DFT results

Task: estimate the harmonic transition-state theory on optB88-vdW//rev-vdW-DF2 result for the reaction Rh(Me-amd)(CO)* → Rh(Me-amd)* + CO* on Al/Rh-terminated RhAl(110) (Me-amd: N,N'-dimethylacetamidinate) (remark: the same calculation in rev-vdW-DF2 missed its lab check on barriers).
Answer: log10(k1/s⁻¹), forward step, T = 200 °C 4.7, log10(k1/s⁻¹), forward step, T = 300 °C 6.2, log10(k1/s⁻¹), forward step, T = 400 °C 7.2 and log10 of the reverse reaction rate per site in s⁻¹ at unit coverages and 300 °C 10.4

Q: What does harmonic transition-state theory on RPBE//rev-vdW-DF2 give for the reaction Ru(tmm)(CO)3* → Ru(CO)3* + tmm* on Ru(0001) precovered with 3.1 tmm per nm² (1.59 nm² cell, tmm: trimethylenemethane) (remark: only an estimate, as no saddle converged; may be too fast, as any rise to the separated fragments isn't counted; the reactant is unbound in this method, so this means little)?
A: The log10(k1/s⁻¹), forward step, T = 200 °C is -50.5, the log10(k1/s⁻¹), forward step, T = 300 °C is -40.2 and the log10(k1/s⁻¹), forward step, T = 400 °C is -32.9.